Calculated properties

wurtzite AlN (space group P63mc), Ge on Al's site next to Si on Al's site, charge +1, spin 1/2, about Cs symmetry, nucleus: Si with 4 N at 1.72 to 1.80 Å, part of the defect, 3.22 Å from the atom with the most spin
functional: HSE
remark: this charge is never the stable one
Voronoi spin population of the atom: 0.024 electrons
integrated p spin density inside the atomic PAW sphere: 0.006 electrons
integrated d spin density inside the atomic PAW sphere: 0.006 electrons

GaN(0001), with NH2 on three in four of the top Ga atoms and NH3 on the rest, etch step *Ga + *NH2 + HCl(g) → *Ga-Cl + NH3(g) (HCl turning NH2 into NH3), 1.05 nm² cell
functional: ωB97M-V//r²SCAN+rVV10
remark: not checked against measurements; a higher saddle may lie on the way; the polar slab has an unscreened field; the saddle covers only a later part of the step; the saddle covers only part of the step; the saddle may be that of another motion
reverse reaction barrier with the products still adsorbed: 1.19 eV

CuAu-I ordered InGaAs2, antisite As on the Ga sublattice, net spin 0 μB at charge +2 and 1 μB at charge +1
functional: HISS
remark: this method missed its lab check
E(+1/+2) - E_VBM: 0.44 eV
E_CBM - E(+1/+2): 0.50 eV

bare Mo(110), band of the bend of SiH bonded to four Mo (the lower in wavenumber of 2 such; one mode per cell) at the reacting site before the step SiH2* → SiH* + H* (earlier: SiH4 dissociates at its bond to H, then the fragment gives H to the face), 1.1 nm² cell
functional: GGA-PBEsol
remark: such values missed their lab check in r2SCAN+rVV10
harmonic vibrational frequency: 444 cm-1

amorphous In-Ga oxide (In:Ga = 2:1), In atom (with a share of the trapped electrons; neighbours O at 2.17, 2.21, 2.26, 2.32 and 2.36 Å; nearest metal In at 2.87 Å; 2.81 Å from the defect) at interstitial H (charge -1; as a hydroxyl; nearest metals Ga at 2.4 Å, In at 2.5 Å, In at 2.7 Å, In at 2.7 Å and In at 2.8 Å)
functional: LAK ΔSCF on r²SCAN geometries
remark: not checked against measurements; a learned potential made the glass; metals trap two of the electrons, and in HSE06 such forms are almost never as stable as charge +1; without the cell's charged background, about 0.2 eV higher per unit of positive charge
In 3d XPS binding energy shift vs. the mean over In atoms in the defect-free film: -0.35 eV

gaseous BFI2, name: fluorodiiodoborane
functional: G0W0@ωB97X-D3(BJ)//ωB97X-D3(BJ)
vertical ionization energy from occupied level 7 (counted from the HOMO, degenerate levels as one): 17.2 eV
vertical ionization energy from occupied level 8 (counted from the HOMO, degenerate levels as one): 19.7 eV

O-deficient site (V_O) with added H close to the a-La2O3/a-SiO2 interface, 6.0 Å into the amorphous SiO2 from interface 1
functional: HSE
remark: one site in one model; the passivant doesn't stay bonded at the defect; its depth differs with its charge
total spin magnetic moment (q = +3): 0.00 Bohr magnetons
minimum bond length at the H atom (H–O bond), charge state +3: 0.964 angstrom
IAO charge of the H atom, charge state +3: 0.41 e

amorphous In-Ga-Zn oxide (In:Ga:Zn = 3:1:1), O atom (bonded to 3 In and 1 Ga; 3.73 Å from the defect) at an O vacancy with one H 2.9 Å away (charge -1; as H on metal; the missing O was bonded to 2 In, 1 Ga and 1 Zn; the metals nearest to the vacant site are Ga at 1.4 Å, In at 2.0 Å, In at 2.2 Å, Zn at 2.4 Å and Ga at 3.2 Å)
functional: r²SCAN
remark: such values missed their lab check; a learned potential made the glass; the structure isn't a minimum in HSE06; it may ionize in a larger cell; metals trap two of the electrons, and in HSE06 such forms are almost never as stable as charge +1
¹⁷O NMR quadrupolar coupling parameter C_Q: -2.22 MHz
electric field gradient asymmetry parameter: 0.69